Simulation summary

Sc2NBr (P63/mmc), partner: Mg(0001) by DFT (PBEsol) => work of adhesion to Mg(0001) (PBEsol) 2.20 J m⁻²